Simulation summary

crystal & space group & system & theory & remark & result & measured \\
\hline
Ca4P2BrCl & I-4 & - & MACE-MPA-0 (machine-learned potential) & - & cell volume per atom 35.5 Å³/atom & - \\
Cu7Cd & Fm-3m & +0.75% uniaxial strain along [001] & MS-PBEl & - & density of states within about 0.2 eV of the Fermi energy 0.314 states/eV per atom & - \\
La4Co4AlGa & C2 & - & DFT-PBEsol & - & density of states within about 0.2 eV of the Fermi energy 0.855 states/eV per atom & - \\
double perovskite Cs2CuBiCl6 & - & - & DFT-PBEsol & - & bulk modulus B 36 GPa & - \\
Ag2Te2S & C2/m & +1.5% uniaxial strain along [010] & PET-OMat-S (machine-learned potential) & - & cell volume per atom 28.0 Å³/atom & - \\
AgBC4N4 & P-43m & - & DFT-PBEsol & - & cell volume per atom 18.4 Å³/atom & - \\
Ag2InF5 & Cmcm & - & DFT-PBEsol & - & formation enthalpy -1.69 eV/atom & - \\
SnGe2C3Si2 & P1 & +1.2% biaxial strain in the (001) plane & DFT (r2SCAN) & - & cell volume per atom 14.5 Å³/atom & - \\
CdHgSSe & P3m1 & - & HSEsol & - & calculated direct gap E_g,dir 0.715 eV; orientationally averaged effective hole mass (harmonic average) 0.191 m0 & - \\
Ti2ZrSe2Te4 & P3m1 & +0.8% biaxial strain in the (0001) plane & r²SCAN+rVV10 & - & cell volume per atom 28.1 Å³/atom & - \\
BiCN2F & Cmcm & - & MS1 & - & orientationally averaged effective hole mass (harmonic average) 0.607 m0 & - \\
ordered GaAs0.5Sb0.5 & Aem2 & - & BEEF-vdW & doubtful: the gap is so narrow that the bands may be crossed or inverted & calculated direct gap E_g,dir 0.028 eV & GaAs0.5Sb0.5 (alloy, F-43m): band gap 0.81 eV \\
ordered Sn0.4Ge0.6Se & Immm & -1.5% biaxial strain in the (001) plane & DFT (r2SCAN) & - & longest Ge–neighbour distance in the first coordination sphere 2.855 angstrom; (001) out-of-plane strain 0.931 % & - \\
CaLa2O4 & Fd-3m & - & MACE-MPA-0+D3(BJ) (machine-learned potential) & - & cell volume per atom 18.5 Å³/atom & - \\
CdZnGeSe4 & I-4 & -1.5% biaxial strain in the (001) plane & DFT-PBEsol & - & electron band mass 0.11 m0 & - \\
Ag2SbGaSe4 & Aem2 & - & DFT (r2SCAN) & doubtful & electron band mass 0.60 m0 & - \\
Ta3WS6 & R3 & - & PET-OMAD-S (machine-learned potential) & - & cell volume per atom 17.0 Å³/atom & - \\
W3MoO12 & I4mm & - & SevenNet-l3i5 (machine-learned potential) & - & cell volume per atom 14.5 Å³/atom & - \\
Zr4MoC4 & I4/m & - & DFT-PBEsol & - & calculated VBM–CBM gap 0.00 eV & - \\
Rb2CaH4 & I4/mmm & - & DFT (LDA) & - & electron band mass 0.73 m0 & - \\
Ru3Pt & Imm2 & +3% shear strain between [100] and [010] & WC & - & density of states within about 0.2 eV of the Fermi energy 1.087 states/eV per atom; Fermi velocity averaged over the Fermi surface 3.803 10⁵ m/s & - \\
CoPt12Li3 & P4/mmm & - & DFT-PBEsol & - & cell volume per atom 14.0 Å³/atom & - \\
lithium hexachloroniobate & R-3 & - & DFT (r2SCAN) & - & electron band mass 1.67 m0 & - \\
AsTaO4 & Cmc21 & - & BEEF-vdW & - & electron band mass 2.41 m0 & - \\